Na6Cu9P8O32 (P-1, No. 2) by r²SCAN+U => nearest-neighbour P–O distance 1.53 angstrom, nearest-neighbour Cu–O distance 1.89 angstrom, nearest-neighbour Na–O distance 2.23 angstrom
GaAg (Pmmn, No. 59) by r2SCAN => nearest-neighbour Ag–Ga distance 2.79 angstrom
PS2 (P2_1, No. 4) by r²SCAN+rVV10 => distance between nearest sulfur atoms 2.07 angstrom, nearest-neighbour P–S distance 2.12 angstrom
C7H7N5 (P2_1/c, No. 14) by r²SCAN+rVV10 => nearest-neighbour H–N distance 1.02 angstrom, nearest-neighbour C–H distance 1.08 angstrom, nearest-neighbour C–N distance 1.32 angstrom
Ni3Sc2Si2 (Pbam, No. 55) by r2SCAN => nearest-neighbour Ni–Si distance 2.31 angstrom, nearest-neighbour Sc–Si distance 2.72 angstrom
Pd7Co (Fm-3m, No. 225) by r2SCAN => nearest-neighbour Co–Pd distance 2.75 angstrom, distance between nearest palladium atoms 2.75 angstrom
Pd3CaRb2F12 (C2/m, No. 12) by r2SCAN => nearest-neighbour Pd–F distance 1.94 angstrom, nearest-neighbour Ca–F distance 2.17 angstrom, nearest-neighbour Rb–F distance 2.76 angstrom
Au2Pd2Mg (C2/m, No. 12) by r2SCAN => nearest-neighbour Mg–Pd distance 2.81 angstrom, nearest-neighbour Pd–Au distance 2.81 angstrom, distance between nearest palladium atoms 2.82 angstrom, distance between nearest gold atoms 2.83 angstrom
Pt5Rh5Mo2 (C2/m, No. 12) by r2SCAN => nearest-neighbour Mo–Rh distance 2.66 angstrom, distance between nearest rhodium atoms 2.67 angstrom, nearest-neighbour Rh–Pt distance 2.69 angstrom, nearest-neighbour Mo–Pt distance 2.70 angstrom
Au3Ag5 (I-4m2, No. 119) by r2SCAN => nearest-neighbour Ag–Au distance 2.90 angstrom
Pa2SeBr8 (C2/m, No. 12) by r²SCAN+rVV10 => nearest-neighbour Pa–Br distance 2.63 angstrom, nearest-neighbour Pa–Se distance 2.72 angstrom
Li2Rb3F5 (I4/mmm, No. 139) by r2SCAN => nearest-neighbour Li–F distance 1.87 angstrom, nearest-neighbour Rb–F distance 2.77 angstrom